Calculated properties

According to PET-OMat-S (machine-learned potential), Rh4PbAs (R-3m) has a formation energy from the elements of -0.05 eV atom⁻¹.